{"formula": "ZrTi2InB", "sg": "P4/mmm", "xc": "DFT (r2SCAN)", "formation energy [eV per atom]": -0.47}
{"formula": "Hf3TiIn", "sg": "Cmcm", "xc": "DFT (r2SCAN)", "In 5p orbital occupancy per atom": 2.4, "occupied In 5p band center relative to the Fermi level [eV]": -2.56}
{"formula": "MgPdPt4As", "sg": "P4/mmm", "xc": "DFT (r2SCAN)", "Fermi-level density of states g(E_F) in the presence of SOC [per eV per atom]": 0.33}
{"formula": "TiSiSb", "sg": "P4/nmm", "xc": "DFT (r2SCAN)", "shear modulus [GPa]": 97.6, "tensile modulus [GPa]": 229, "Poisson's ratio σ": 0.17, "mass density [g cm⁻³]": 6.10, "hydrostatic bulk modulus [GPa]": 117, "elastic anisotropy index Aᵁ": 0.15}
{"formula": "Zr2Se3", "sg": "P-31c", "xc": "DFT (r2SCAN)", "bare conduction-electron plasma energy E_p [eV]": 2.62, "lowest principal unscreened plasma frequency [eV]": 1.08, "lowest plasmon energy [eV]": 18.85, "α_s (opaque sample) [%]": 61, "visible light transmission (VLT) through a 10 nm film [%]": 60, "hyperbolic window width [eV]": 0.19}
{"formula": "Ca3Mn2O7", "sg": "Cmc21", "xc": "r2SCAN+U", "average Bader volume of Ca [Å^3]": 11.3, "average Bader volume of Mn [Å^3]": 6.5, "average Bader volume of O [Å^3]": 12.3}
{"formula": "PbEuI4", "sg": "P2/m", "xc": "r2SCAN+rVV10", "convex hull distance ΔE_hull [meV per atom]": 4, "cohesive energy E_c [eV per atom]": 3.18, "mass density [g cm⁻³]": 5.58, "SOC-corrected formation energy [eV per atom]": -1.235}
{"formula": "Hf2ON2", "sg": "P1", "xc": "DFT (r2SCAN)", "convex hull distance ΔE_hull [meV per atom]": 11, "cohesive energy E_c [eV per atom]": 7.49, "mass density [g cm⁻³]": 10.49, "SOC-corrected formation energy [eV per atom]": -2.455}